With r2SCAN, we obtain for MgCo2BiO6 [R3, no. 146] (at 4 gigapascals) a change in volume of -2.082 %.
Calculations on Co2AuSn4 [R-3m] (at 2.5 GPa) with r2SCAN yield a change in volume of -2.087 %.
Calculations on SrAlB2O6 [R-3, no. 148] (at 2 gigapascals) with r2SCAN yield a change in volume of -1.985 %.
Calculations on Mg3Hg4Se2Te5 [R3m, no. 160] (at 4 gigapascals) with HSE06 yield a change in volume of -7.792 %.
With r2SCAN+D3(BJ), we obtain for ZnGa2SiO6 [P-6m2, no. 187] (at 8 gigapascals) a change in volume of -5.426 %.
Calculations on Ge2Si5C [P3m1, no. 156] (at 6 gigapascals) with r2SCAN yield a change in volume of -5.355 %.
With r2SCAN, we obtain for Zr4GaB [P4/mcc] (at 5 GPa) a change in volume of -3.810 %.
With r2SCAN+D3(BJ), we obtain for 1T-molybdenum disulfide (at 4 gigapascals) a change in volume of -6.397 %.
With r2SCAN, we obtain for Al2NP [R3m, no. 160] (at 4 gigapascals) a change in volume of -3.041 %.
Calculations on TiRu5Al4 [P4/mmm, no. 123] (at 5 gigapascals) with r2SCAN yield a change in volume of -2.115 %.
Calculations on Hf3RuRh2 [P4/mmm, no. 123] (at 8 gigapascals) with r2SCAN yield a change in volume of -3.627 %.
With HSE06, we obtain for LuAgS2 [I4_1md, no. 109] (at 6 gigapascals) a change in volume of -7.657 %.
With r2SCAN+D3(BJ), we obtain for Se (selenium) [R-3m, no. 166] (at 2 gigapascals) a change in volume of -6.311 %.
With HSE06, we obtain for Cs3Rb2CuBiSb [R3m, no. 160] (at 2 gigapascals) a change in volume of -11.03 %.
Calculations on ordered Hf0.75Zr0.25O2 [R-3m, no. 166] (at 10 gigapascals) with r2SCAN yield a change in volume of -3.355 %.
Calculations on Hf2GaC [R3m, no. 160] (at 6 gigapascals) with r2SCAN yield a change in volume of -3.740 %.
With r2SCAN, we obtain for MoPt4Ni3 [I4/mmm, no. 139] (at 3 gigapascals) a change in volume of -1.133 %.
Calculations on Zr6CrAs2 [P-62m, no. 189] (at 15 gigapascals) with r2SCAN yield a change in volume of -9.478 %.
Calculations on Pt2Ni3Pb4 [P3m1] (at 6 GPa) with r2SCAN yield a change in volume of -4.581 %.
Calculations on TaMo3Ru10Co2 [I4/mmm, no. 139] (at 2.5 gigapascals) with r2SCAN yield a change in volume of -0.800 %.
With r2SCAN, we obtain for Co6Al [R-3, no. 148] (at 1.5 gigapascals) a change in volume of -0.816 %.
With PBEsol, we obtain for CaCrRh2 [P4/mmm, no. 123] (at 3 gigapascals) a change in volume of -2.203 %.
Calculations on Ge5SSe3Te [R3m, no. 160] (at 4 gigapascals) with PBEsol yield a change in volume of -6.634 %.
With r2SCAN, we obtain for CoAuSn [I4/mmm, no. 139] (at 3 gigapascals) a change in volume of -2.129 %.
With r2SCAN, we obtain for ordered Ge2.5Si2.5C2 [R3m, no. 160] (at 8 gigapascals) a change in volume of -7.033 %.
Calculations on Fe3Co3Pd2 [P4mm, no. 99] (at 9 gigapascals) with PBEsol yield a change in volume of -3.806 %.
With HSE06+D3, we obtain for Xe (xenon) [P6_3/mmc, no. 194] (at 2 gigapascals) a change in volume of -32.17 %.
Calculations on Nb3SnS5Se3 [P3m1, no. 156] (at 0.5 gigapascals) with r2SCAN+rVV10 yield a change in volume of -1.376 %.
With r2SCAN+rVV10, we obtain for Ge3Bi2Te6 [R3m, no. 160] (at 4 gigapascals) a change in volume of -8.851 %.
With r2SCAN, we obtain for Pd3InSn2 [P-6m2, no. 187] (at 3 gigapascals) a change in volume of -2.446 %.
With HSE06, we obtain for Ag4CuAuNb2Te8 [I-4m2, no. 119] (at 3 gigapascals) a change in volume of -10.55 %.
With HSE06, we obtain for palmierite-type Ba3Nb2O8 (at 1.5 gigapascals) a change in volume of -2.098 %.